First-principles data

formula & space group & case & method & remark & defect formation energy [eV] \\
\hline
Sr₂In intermetallic & I4/mmm, tetragonal & neutral antisite indium on the strontium sublattice, 27-atom simulation cell, In-rich chemical potentials & AM05 & doubtful: it includes the strain energy of another functional's geometry & 0.24 \\
zirconium vanadium selenide (Zr₂VSe₆) & - & neutral antisite vanadium on the zirconium sublattice in a sheet, 36-atom simulation cell, with respect to the elemental phases & r2SCAN+D3(BJ)-ATM & doubtful: it includes the strain energy of another functional's geometry & 2.34 \\
rubidium potassium platinum telluride (RbKPtTe₂) & Imm2, orthorhombic & neutral vacancy on the rubidium sublattice, 40-atom simulation cell, with respect to the elemental phases & DFT (LDA) & doubtful: it includes the strain energy of another functional's geometry & 2.80 \\
calcium bismuth ruthenium oxide (CaBi₂RuO₆) & R3, rhombohedral & neutral antisite calcium on the bismuth sublattice (site 2 of 2), 30-atom simulation cell, with respect to the elemental phases & DFT (PBEsol) & - & -4.09 \\
TaOI2 & - & neutral Ta vacancy in a sheet, 32-atom cell, from the pure elements & hybrid DFT (HSE06) & doubtful: it includes the strain energy of another functional's geometry & 6.38 \\
Sr2ZnIn2 & C2/m & neutral Sr vacancy (8-fold site), 30-atom cell, from the pure elements & MACE-MPA-0 (machine-learned potential) & - & 1.88 \\
Ta₂Fe₃Sn intermetallic & P6₃/mmc, hexagonal & neutral vacancy on the tantalum sublattice, 36-atom simulation cell, with respect to the elemental phases & hybrid DFT (HSE06) & doubtful: it includes the strain energy of another functional's geometry & 2.86 \\
magnesium gallium aluminum nitride (Mg₃GaAlN₄) & Cc, monoclinic & neutral antisite aluminum on the magnesium sublattice (site 3 of 3), 36-atom simulation cell, with respect to the elemental phases & hybrid DFT (HSE06) & doubtful: it includes the strain energy of another functional's geometry & 2.17 \\
Ca₃LaZn₈ intermetallic & P3, trigonal & neutral vacancy on the zinc sublattice (site 1 of 4), 36-atom simulation cell, with respect to the elemental phases & vdW-DF2 & doubtful: it includes the strain energy of another functional's geometry & 0.89 \\
In₂Al₂NAs₃ & Amm2, orthorhombic & neutral antisite arsenic on the nitrogen sublattice, 32-atom simulation cell, with respect to the elemental phases & r2SCAN+SOC & doubtful: it includes the strain energy of another functional's geometry & -0.93 \\
sodium calcium iridium hydride (NaCaIrH₆) & F4̄3m, cubic & neutral vacancy on the sodium sublattice, 72-atom simulation cell, with respect to the elemental phases & DFT (PBEsol) & - & 4.20 \\
ZrGaAl₂ intermetallic & I4/mmm, tetragonal & neutral antisite aluminum on the zirconium sublattice, 36-atom simulation cell, with respect to the elemental phases & PET-OMAD-S (machine-learned potential) & - & 2.74 \\